* AgCuSn (I4/mmm): PBEsol+D3(BJ) volume per atom 17.0 Å³/atom
* AgCuHgPbS4 (I-4): GGA-PBEsol volume per atom 23.2 Å³/atom
* Sc3InO (scandium indium oxide) (Pm-3m, no. 221), +0.5% strain applied along the [111] axis: r²SCAN volume per atom 17.6 Å³/atom
* YInHf2O7 (yttrium indium hafnium oxide) (Imma, no. 74): r2SCAN+rVV10 volume per atom 12.7 Å³/atom
* intermetallic HfPdNiGa (F-43m, no. 216): DFT-LDA volume per atom 14.4 Å³/atom
* In5N2As2Sb (R3m), +1% uniaxial strain along [0001]: SOGGA volume per atom 23.5 Å³/atom
* Zr2PdLi3Al2 (P3m1): r²SCAN volume per atom 16.9 Å³/atom
* Cu2CdSiS2Te2 (C2, no. 5): WC volume per atom 22.7 Å³/atom
* intermetallic Sr2IrPt (R3m, no. 160): r²SCAN volume per atom 34.1 Å³/atom
* BaSr2CaSn2Ti2O12 (R3m, no. 160): r²SCAN volume per atom 12.8 Å³/atom
* Sc3GeN (Pm-3m, no. 221), P = 6 GPa: r²SCAN volume per atom 15.7 Å³/atom
* KMgBiCl6 (potassium magnesium bismuth chloride) (P312, no. 149), P = 3 GPa: GGA-PBEsol volume per atom 25.9 Å³/atom